Formula & Symmetry & System & Functional & Remark & Result \\
\hline
bare W(110) & - & tetrakis(dimethylamido)hafnium adsorbed on a full inhibitor layer of isopropanol (bound by iPrOH → C3H7O* + ½ H2; 4.0 per nm²), less one molecule per cell,, 1.48 nm² cell & r2SCAN+rVV10 & - & shortest distance from the molecule's Hf to an inhibitor's H 3.10 Å; height of the precursor's Hf above the undisturbed layer's top heavy atom 3.8 Å; net Bader charge of the adsorbed molecule 0.01 e \\
dried non-crystalline SiO$_2$ with strained, surface-exposed Si and free OH at an areal density of 1.4 nm⁻² & - & surface Si atom (bonded to 3 O, and to O of the adsorbate; 1.1 Å below the adsorbate-free surface's top heavy atom) beside reacted CF3COOH (split into C2F3O2 (on Si) and H (on O)), coverage 0.69 per nm² & r2SCAN+rVV10 & one small patch, and a learned potential made the glass; the surface is metastable, as it has a lower form; other products may be lower & shortest bond length Si-O 1.62 Å; longest bond length Si-O 1.65 Å; bond length Si-O (to the adsorbate) 1.67 Å \\
gaseous AlCl3 & - & - & PBE0-D3(BJ) & - & dipole moment 0.00 D; HOMO energy -9.40 eV; calculated HOMO-LUMO gap 7.90 eV; zero-point energy 12.7 kJ/mol; standard entropy at 298 K 313 J/(mol K); harmonic wavenumber of the strongest infrared band 624 cm-1 \\
loss of Cl⁺ from gas-phase Te(SiH$_3$)Cl⁺ leaving neutral Te(SiH$_3$) & - & - & ωB97M-V//ωB97X-D3(BJ) & not checked against measurements & dissociation energy at 0 K 7.04 eV \\
amorphous InGaZnO4 of low density (5.24 g/cm³) & - & In atom (with a share of the trapped electrons; neighbours O at 2.14, 2.22 and 2.27 Å; nearest metal Zn at 2.80 Å; 3.99 Å from the defect) at interstitial H (charge -1; as a hydroxyl; nearest metals Ga at 2.3 Å, Zn at 2.6 Å, Ga at 2.7 Å, Ga at 3.0 Å and In at 3.6 Å) & r2SCAN meta-GGA & such values missed their lab check, which had only other elements; a learned potential made the glass; metals trap two of the electrons, and in HSE06 such forms are almost never as stable as charge +1 & quadrupole coupling C_Q of ¹¹⁵In 402 MHz; field-gradient asymmetry η 0.66 \\
BaAuSn$_3$ & I4mm & r2SCAN structure & r2SCAN+SOC + Boltzmann transport with a constant mean free path & the same calculation in r2SCAN missed its lab check; so anisotropic that a polycrystal's value can lie far from the mean & apparent carrier density from the size of the mean Hall coefficient at 295 K 0.495 ×10²² cm⁻³; Hall mobility at 295 K per nm of mean free path 4.72 cm²/(V s) \\
amorphous oxide with a metal composition of In:Ga:Zn = 10:1:1 & - & O atom (neighbours Ga at 1.90 Å (which has 5 O), Zn at 2.07 Å (5 O), In at 2.20 Å (6 O), In at 2.27 Å (7 O)), defect-free, quenched sample 3, 1 eV broadening, energy scale calibrated to ZnO's measured peak & LAK with a full core hole on r2SCAN geometries & such values missed their lab check; a learned potential made the glass & onset of the O K-edge absorption (where the cross-section reaches 0.25 Mb) 531.84 eV; centroid of the O K-edge absorption (over 528 to 548 eV) 538.75 eV; peak energy of the O K-edge absorption (1st of 3 peaks) 533.4 eV; peak energy of the O K-edge absorption (2nd of 3 peaks) 535.3 eV; peak energy of the O K-edge absorption (3rd of 3 peaks) 540.8 eV \\
gaseous HfCpCl & - & name: chloro(cyclopentadienyl)hafnium & ωB97M-V//ωB97X-D3(BJ) & not checked against measurements; a ground state's spin is unsure; spin-contaminated & vertical ionization energy 6.79 eV; adiabatic ionization energy 6.56 eV; vertical electron affinity 0.58 eV; adiabatic electron affinity 0.61 eV \\
interstitial La in a-C:H (36 at.% H) & - & charge +1, mean over cells' lowest sites & r2SCAN meta-GGA & the glass is a bond-switching model & Bader charge of La 1.82 e; net spin moment 0 μB \\
formation of [TeO(C$_2$H$_3$O$_2$)(OH)$_4$]⁻ and H$_2$O from [TeO(OH)$_5$]⁻ and C$_2$H$_4$O$_2$ in aqueous media & - & ligand, in any protonation state: acetate & PBE0-D3(BJ)/SMD//B3LYP-D4 with no outer waters & not checked against measurements, and ωB97M-V/SMD's mean absolute error on binding constants is 8.1 log units & log10 of the equilibrium constant at 25 °C -0.3 \\
Si$_3$N$_4$ layer on the (111) surface of silicon & - & Si atom (bonded to 1 H at 1.50 Å and 3 Si at 2.35 to 2.37 Å; 0.9 Å into the Si from the interface) in a stack & r2SCAN ΔSCF on HSE06 geometries & atoms' shifts narrowly missed their lab check; one small model of the interface; the frozen core made Si's shifts 12% too large in test molecules & core-level Si 2p binding-energy shift (relative to the mean line inside the Si) 0.17 eV \\
aqueous conversion of [AsO2(C2H3O2)(OH)]⁻ (distorted tetrahedral, singlet, ligand bound by 1 carboxyl O) to [As(C2H3O2)(OH)5]⁻ (octahedral, singlet, ligand bound by 1 carboxyl O) & - & balanced by liquid water; ligand, in any protonation state: acetate & PBE0-D3(BJ)/SMD//B3LYP-D4 with no outer waters & not checked against measurements & standard Gibbs energy change at 25 °C 23.1 kJ/mol \\
3C-SiC & F$\bar{4}$3m & boron substituting for carbon, 3C polytype, charge +1, spin 1, about C3v symmetry, nucleus: C with 4 Si at 1.88 to 1.89 Å, 6.16 Å from the atom with the most spin, mean of 6 alike & DD-PBE0 on HSE06 geometries & the ground state is unsure & isotropic ¹³C hyperfine coupling a 1.29 MHz; axial ¹³C hyperfine coupling b (A∥ = a + 2b) 1.12 MHz; net spin on the atom (in its Voronoi cell) 0.019 electrons \\
amorphous oxide with a metal composition of In:Ga:Zn = 4:2:3 & - & In atom (bonded to 5 O; to 6 O without the defect; 2.96 Å from the defect) at interstitial H (charge +1; as a hydroxyl; nearest metals Zn at 2.3 Å, Zn at 2.6 Å, Zn at 2.7 Å, In at 2.8 Å and In at 2.8 Å) & r2SCAN meta-GGA & such values missed their lab check, which had only other elements; a learned potential made the glass & quadrupole coupling C_Q of ¹¹⁵In 277 MHz; field-gradient asymmetry η 0.78 \\
(100)-oriented Si$_{0.5}$Ge$_{0.5}$ with a 2×1 surface whose dimer atoms each carry one H & - & etch step (*Ge)(*GeH)(*Si)Si(OH) + H2O(g) → (*Ge)(*Si)Si(OH)2 + *GeH2 (H2O breaking the Si-Ge dimer bond), at the Si that starts bonded to O at 1.66, Si at 2.36, Ge at 2.40 and Ge at 2.46 Å, whose 2.46 Å bond breaks, 1.22 nm² cell & r2SCAN+rVV10 & one random arrangement of the alloy; so low a frequency is only rough & lower bound on the transition state's imaginary frequency 175 cm-1 \\
bare Cu(111) & - & benzoic acid adsorbed, 0.88 nm² cell, gas at 10 Pa & transition-state theory on rev-vdW-DF2//r2SCAN+rVV10 & this method missed its lab check on desorption & log10 of the equilibrium fractional coverage by the intact molecule, ignoring reactions (250 °C) -7.1 \\
C$_3$H$_3$O$_4$⁻ in aqueous solution & - & singlet, closed by a hydrogen bond from an acidic OH to another of its oxygens, protonated at carboxyl O; ligand, in any protonation state: malonate & ωB97M-V/SMD//B3LYP-D4 with no outer waters & - & intrinsic atomic orbital charge on the most negative donor atom -0.72 e; intrinsic atomic orbital charge on the most positive H 0.385 e \\
gas-phase dissociative ionization e⁻ + Sn(OMe)2 → Sn(OMe)⁺ + OCH3 + 2 e⁻ & - & - & r2SCAN-D4//ωB97X-D3(BJ) & not checked against measurements & thermochemical threshold energy at 0 K 9.84 eV \\
O vacancy near the interface of SiO$_2$ on both polar faces of 4H-SiC & - & 0.7 Å into the amorphous SiO2 from interface 2, the C face, (000-1), of 4H-SiC against SiO2, at a site bonded to 1 C + 1 Si & HSE06 hybrid DFT & one site in one model; one charge is only metastable; this method missed its lab check & transition level above valence band of 4H-SiC (+1/0) -0.66 eV; transition level below conduction band of 4H-SiC (+1/0) 3.79 eV; transition level above valence band of amorphous SiO2 (+1/0) 1.66 eV; transition level below conduction band of amorphous SiO2 (+1/0) 5.81 eV; transition level above valence band of 4H-SiC (0/-1) 3.97 eV; transition level below conduction band of 4H-SiC (0/-1) -0.84 eV \\
a single Cl adatom on bare TiN(100) & - & - & RPBE & not checked against measurements; the program warned about an electronic state & adsorption energy from the free atom (negative if bound) -3.591 eV \\
amorphous indium zinc oxide with an atomic In:Zn ratio of 5:1 & - & Zn atom (bonded to 4 O; 3.73 Å from the defect) at an O vacancy holding two H (charge 0; as two H on metals; the missing O was bonded to 3 In; nearest metals In at 2.0 Å, In at 2.1 Å, In at 2.3 Å, In at 2.8 Å and In at 3.3 Å) & HSE06 on r2SCAN geometries & such values missed their lab check; a learned potential made the glass & quadrupole coupling C_Q of ⁶⁷Zn -17.8 MHz \\
amorphous oxide with a metal composition of In:Ga:Zn = 1:2:1 & - & O atom (bonded to 1 In and 2 Ga; 3.49 Å from the defect) at interstitial H (charge +1; as a hydroxyl; nearest metals Zn at 2.4 Å, Zn at 2.5 Å, Zn at 2.7 Å, Ga at 3.1 Å and Ga at 3.1 Å) & LAK on r2SCAN geometries & such values missed their lab check; a learned potential made the glass; the sign means little, as η is near 1 & quadrupole coupling C_Q of ¹⁷O -2.95 MHz \\
c-BAs & - & nitrogen substituting for arsenic, charge -1, 1 unpaired electron, N relaxed off the site, no free-carrier scattering, 1e20 defects/cm³ & HSE06 (partly with r2SCAN force constants) + T-matrix and Boltzmann transport & the same calculation in r2SCAN missed its lab check on dopants that give free carriers; leaves out scattering by the defect's spin or reorientation; from a small supercell, whose images affect the defect strongly & lattice thermal conductivity at 200 K 204 W/(m K); lattice thermal conductivity at 400 K 125 W/(m K); lattice thermal conductivity at 600 K 101 W/(m K) \\
hexagonal SiC (4H, P6₃mc) with 1.3×10²¹ Sn atoms/cm³ occupying 2.78% of the Si positions & - & periodic array of neutral dopants, site beside 4 C (hexagonal), at the undoped r2SCAN lattice, site symmetry 3m, no spin-orbit coupling & HSE06 on r2SCAN geometries & not checked against measurements; another form is close in energy, and other methods may prefer it & shift of the valence band edge on doping (aligned at the host's cores) 0.029 eV; spectral weight kept by the valence band edge 92 %; share of the valence band edge on Sn 3.5 %; shift of the conduction band edge on doping (aligned at the host's cores) 0.015 eV; spectral weight kept by the conduction band edge 98 %; share of the conduction band edge on Sn 2.1 % \\